Computed values

Compound & Space group & System & Functional & Result \\
\hline
Al$_{16}$Ga$_8$In$_7$CoO$_{48}$ & C2, no. 5 & - & r²SCAN & density ρ 4.73 g/cm³; E$_{hull}$ (compound itself excluded from the hull) 124 meV atom⁻¹; cohesive energy per atom 5.47 eV per atom \\
Zn$_4$SeS$_3$ & R3m, no. 160 & - & r²SCAN & density ρ 4.46 g/cm³; E$_{hull}$ (compound itself excluded from the hull) 10 meV atom⁻¹; cohesive energy per atom 3.10 eV per atom \\
barium gadolinium oxide (BaGdO$_3$) & R$\bar{3}$c, no. 167 & - & r²SCAN+rVV10 & magnetic moment 1.20 μ_B/atom \\
Cs$_2$SiS$_3$ & C2/m, no. 12 & Na interstitial defect (Na$_{i}$) & r²SCAN, against HSE06's band edges & donor ionisation energy (E$_C$ − E$_D$) 1.24 eV; trap depth of the deepest defect level, relative to the nearest band edge 1.24 eV \\
palladium silver telluride (Pd$_5$AgTe) & P4/mmm, no. 123 & H interstitial defect (H$_{i}$) & r²SCAN & H binding energy (one added atom) -0.02 eV; ΔV$_{rel}$(H_i) 1.9 Å3; change in total magnetic moment of the cell on adding one H atom 0.00 μ_B \\
Lu-Hf-Ru compound LuHfRu$_2$ & Fm$\bar{3}$m, no. 225 & - & r²SCAN & mean atomic volume 17.4 Å3/atom \\
aluminium arsenite & Pnma, no. 62 & - & the study of doping limits (r²SCAN, against HSE06's band edges) & p-type dopability limit above the valence band edge 0.39 eV; n-type doping limit below the conduction band minimum 3.55 eV \\
cadmium beryllium sulfide (Cd$_3$BeS$_4$) & I$\bar{4}$2m, no. 121 & - & r²SCAN & ε$_{elec}$ from r2SCAN 5.43 \\